DFT results

* BaCaCu4O4 in I-4m2: r2SCAN meta-GGA (remark: doubtful: the cell and its end members may not have kept one structure) ΔE_mix vs. I41/amd CaCu2O2 and I41/amd BaCu2O2 29.03 meV per atom